Computed values

compound; space group; functional; ΔE_f [eV per atom]
rhombohedral IrO6W; R-3; r2SCAN+U; -1.40
tetragonal Be2PoSe; I-42d; HSE06 hybrid DFT; -0.51
NiBeP; Pnma; r2SCAN meta-GGA; -0.29
monoclinic I2NbSe2; C2/m; r2SCAN+rVV10; -0.67
rhombohedral As2CaCu4; R-3m; r2SCAN meta-GGA; -0.41
monoclinic NbReS6W; P21/m; r2SCAN meta-GGA; -0.99
rhombohedral CaO4Sc7; R3m; r2SCAN meta-GGA; -2.00
tetragonal C5Nb4V; I4/m; r2SCAN meta-GGA; -0.58